First-principles data

Formula, Space group, System, Functional, Remark, Result, experiment
GeSn₉, R3m, +3% biaxial strain in the (0001) plane, HISS, -, "near-Fermi-level density of states (DOS, window half-width ≈ 0.2 eV) 0.048 states/eV per atom; strain energy Es 20.05 meV atom⁻¹; mean in-plane normal stress in the tension-positive convention 3.057 GPa", -
Cd3HgS2Te2, P3m1, -, HSEsol, -, calculated band gap 0.5 eV, -
WTiS₂Se₂, P6̄m2, -, rVV10, without LO-TO splitting, highest optical phonon frequency at Γ 391 cm⁻¹, -
Ca₅MgSSe₅, Cm, -, r²SCAN, -, total (electronic + ionic) dielectric constant 13, -
rutile-type RuO₂, -, +1.5% uniaxial strain along [100], r²SCAN, -, unit-cell parameter c 3.103 Å; crystallographic density Dx 7.075 g cm⁻³; average distance from each atom to its closest neighbor 1.937 Å; smallest first-neighbour distance of ruthenium 1.937 Å; longest Ru–X distance (X = first-shell neighbor) 1.984 Å; average transverse strain -0.656 %, "unstrained RuO2 (P42/mnm): a = 4.49, c = 3.106 Å, density = 7 g/cm³"
In3Ga3N4As2, P3m1, -, optB88-vdW, doubtful: it includes the strain energy of another functional's geometry, formation enthalpy -0.1 eV atom⁻¹, -
CaB2C2, I4/mcm, -, PBEsol, -, bulk modulus K 141 GPa, -
Ga₂Ge₂O₇, Fd3̄m, -, r²SCAN+D3(BJ), -, electron band mass 0.23 m_0, -
Ca₂CdBi₂, Cmc2₁, -, r²SCAN, -, bulk modulus K 32 GPa, -
Cs₂AuAs, Cmcm, -, PBEsol, -, shear sound speed (polycrystalline) 0.975 km s⁻¹; Debye temperature from elastic wave velocities 99.70 K, -
MoSi2-type TaNi₂, -, -, HSE06, -, formation enthalpy -0.3 eV atom⁻¹, -
SiSe₂, Ibam, -, SevenNet-l3i5+D3(BJ) (machine-learned potential), -, lowest Γ-point phonon frequency excluding acoustic modes (imaginary reported as negative) 70.13 cm⁻¹, -
Al₂O₃, R3m, +1.2% biaxial strain in the (10-10) plane, PET-MAD-S 1.6+D3(BJ) (machine-learned potential), -, strain energy Es 2.877 meV atom⁻¹; mean in-plane normal stress in the tension-positive convention 4.246 GPa, -
SrBiO3, R3, -, PBEsol, -, largest normal-mode wavenumber at the simulation cell's Brillouin-zone center 563.0 cm⁻¹, -
Zn8Se3Te5, P3m1, -, r²SCAN, -, electron band mass 0.14 m_0, -
MgLa₂InN, P4/mmm, -, BLYP, -, "near-Fermi-level density of states (DOS, window half-width ≈ 0.2 eV) 0.370 states/eV per atom", -